Computed values

- orthorhombic TaZn (Cmme, orthorhombic): DFT-r2SCAN intraband plasma frequency 5.37 eV, √⟨v_F²⟩ 7.12 ×10⁵ m/s, interconnect figure of merit ρλ 13.0 ×10⁻¹⁶ Ω m², smallest principal plasma frequency 3.84 eV, ħω_p (max) 6.11 eV, ρλ along the most favorable axis 9.64 ×10⁻¹⁶ Ω m²
- Sc4As2PS (P2/m): DFT-r2SCAN intraband plasma frequency 3.97 eV, √⟨v_F²⟩ 7.11 ×10⁵ m/s, interconnect figure of merit ρλ 22.3 ×10⁻¹⁶ Ω m², smallest principal plasma frequency 3.94 eV, ħω_p (max) 3.99 eV, ρλ along the most favorable axis 22.1 ×10⁻¹⁶ Ω m²
- tetragonal MgCoRh2 (P4/mmm, tetragonal): DFT-r2SCAN intraband plasma frequency 4.81 eV, √⟨v_F²⟩ 4.66 ×10⁵ m/s, interconnect figure of merit ρλ 13.3 ×10⁻¹⁶ Ω m², smallest principal plasma frequency 4.11 eV, ħω_p (max) 5.13 eV, ρλ along the most favorable axis 11.4 ×10⁻¹⁶ Ω m²
- cubic Ir6Al2B (Fm-3m, cubic): DFT-r2SCAN intraband plasma frequency 4.56 eV, √⟨v_F²⟩ 5.09 ×10⁵ m/s, interconnect figure of merit ρλ 12.6 ×10⁻¹⁶ Ω m²
- tetragonal Sr2Pd4Zn3Sn (P-4m2, tetragonal): DFT-r2SCAN intraband plasma frequency 4.50 eV, √⟨v_F²⟩ 6.46 ×10⁵ m/s, interconnect figure of merit ρλ 16.3 ×10⁻¹⁶ Ω m², smallest principal plasma frequency 3.66 eV, ħω_p (max) 4.87 eV, ρλ along the most favorable axis 13.9 ×10⁻¹⁶ Ω m²
- monoclinic NaLa2PtO6 (P2_1/c, monoclinic): DFT-r2SCAN intraband plasma frequency 0.41 eV, √⟨v_F²⟩ 0.62 ×10⁵ m/s, interconnect figure of merit ρλ 208 ×10⁻¹⁶ Ω m², smallest principal plasma frequency 0.32 eV, ħω_p (max) 0.51 eV, ρλ along the most favorable axis 144 ×10⁻¹⁶ Ω m²
- BaPdGaSn (R3m): DFT-r2SCAN intraband plasma frequency 4.18 eV, √⟨v_F²⟩ 5.81 ×10⁵ m/s, interconnect figure of merit ρλ 18.3 ×10⁻¹⁶ Ω m², smallest principal plasma frequency 2.94 eV, ħω_p (max) 4.68 eV, ρλ along the most favorable axis 15.3 ×10⁻¹⁶ Ω m²
- Y6Pt5Ag (Immm): DFT-r2SCAN intraband plasma frequency 5.29 eV, √⟨v_F²⟩ 6.37 ×10⁵ m/s, interconnect figure of merit ρλ 11.8 ×10⁻¹⁶ Ω m², smallest principal plasma frequency 4.87 eV, ħω_p (max) 5.60 eV, ρλ along the most favorable axis 10.7 ×10⁻¹⁶ Ω m²
- orthorhombic Ta6WRu5 (Immm, orthorhombic): DFT-r2SCAN intraband plasma frequency 4.01 eV, √⟨v_F²⟩ 3.43 ×10⁵ m/s, interconnect figure of merit ρλ 11.5 ×10⁻¹⁶ Ω m², smallest principal plasma frequency 3.52 eV, ħω_p (max) 4.51 eV, ρλ along the most favorable axis 8.86 ×10⁻¹⁶ Ω m²
- monoclinic Cs3Ge2S4 (C2/c, monoclinic): r²SCAN+rVV10 intraband plasma frequency 1.46 eV, √⟨v_F²⟩ 2.73 ×10⁵ m/s, interconnect figure of merit ρλ 65.1 ×10⁻¹⁶ Ω m², smallest principal plasma frequency 0.51 eV, ħω_p (max) 2.15 eV, ρλ along the most favorable axis 31.2 ×10⁻¹⁶ Ω m²
- orthorhombic PtCr2O6 (Pnnm, orthorhombic): r²SCAN+U intraband plasma frequency 1.12 eV, √⟨v_F²⟩ 1.84 ×10⁵ m/s, interconnect figure of merit ρλ 79.2 ×10⁻¹⁶ Ω m², smallest principal plasma frequency 0.37 eV, ħω_p (max) 1.56 eV, ρλ along the most favorable axis 41.1 ×10⁻¹⁶ Ω m²
- orthorhombic Sc3Al (Immm, orthorhombic): DFT-r2SCAN intraband plasma frequency 3.20 eV, √⟨v_F²⟩ 3.18 ×10⁵ m/s, interconnect figure of merit ρλ 16.1 ×10⁻¹⁶ Ω m², smallest principal plasma frequency 2.90 eV, ħω_p (max) 3.35 eV, ρλ along the most favorable axis 14.7 ×10⁻¹⁶ Ω m²